Cs2SeF2Br3Cl in Fmm2 / rMS-RPBEl (remark: doubtful: the cell and its end members may not have kept one structure) / Cs2SeF2Cl4–Cs2SeF2Br4 mixing energy (I4/mmm endmembers as reference): 1.653 meV/atom
Cs2SeF2Br2Cl2 in Fmmm / rMS-RPBEl (remark: doubtful: the cell and its end members may not have kept one structure) / Cs2SeF2Cl4–Cs2SeF2Br4 mixing energy (I4/mmm endmembers as reference): 1.171 meV/atom